First-principles data

Task: estimate the r2SCAN result for a sheet of C3NH5Cl (remark: without LO-TO splitting).
Answer: top zone-centre optical mode 3193 1/cm

Task: estimate the rVV10 result for triclinic C6F8O4 (P-1) (1.5 GPa) (remark: without LO-TO splitting).
Answer: top zone-centre optical mode 1742 1/cm

Task: estimate the PET-OMAD-S+D3(BJ) (machine-learned potential) result for monoclinic C6H4BCl3N2Se (C2/m) (4.5 GPa) (remark: without LO-TO splitting).
Answer: top zone-centre optical mode 3202 1/cm

Q: What does PBEsol give for tetragonal RuPt (P4/mmm) (remark: without LO-TO splitting)?
A: The top zone-centre optical mode is 213 1/cm.

Q: What does LDA give for tetragonal MnAu5Sb (P4/mmm) (remark: without LO-TO splitting)?
A: The top zone-centre optical mode is 173 1/cm.

Task: estimate the PBEsol result for cubic PtCuGaMg (F-43m) (remark: without LO-TO splitting).
Answer: top zone-centre optical mode 297 1/cm

Task: estimate the r²SCAN+D3(BJ) result for C10H2CuF12O4 (P-1) (at 4 GPa) (remark: without LO-TO splitting).
Answer: top zone-centre optical mode 3328 1/cm

Task: estimate the WC result for LiHfCoGe (F-43m) (remark: without LO-TO splitting).
Answer: top zone-centre optical mode 461 1/cm

Task: estimate the PET-OMat-S (machine-learned potential) result for Ti4CrMoFe2 (P4/mmm) (remark: without LO-TO splitting).
Answer: top zone-centre optical mode 321 1/cm

Task: estimate the PET-MAD-S 1.6 (machine-learned potential) result for cubic Au2CuGa (Fm-3m) (remark: without LO-TO splitting).
Answer: top zone-centre optical mode 139 1/cm

Task: estimate the PET-OMat-S (machine-learned potential) result for tetragonal NaBaCdP (P4/nmm) (remark: without LO-TO splitting).
Answer: top zone-centre optical mode 200 1/cm

Q: What does PET-OMat-S (machine-learned potential) give for Pd2BiSbAs2 (P21) (remark: without LO-TO splitting)?
A: The top zone-centre optical mode is 200 1/cm.